Simulation summary

gaseous MnCp(CO)(OH2)⁻ (quartet, in loosely held pieces, anion of: aqua(carbonyl)(cyclopentadienyl)manganese) was studied in ωB97X-D3(BJ), where its shortest Mn–C distance equals 1.775 Å.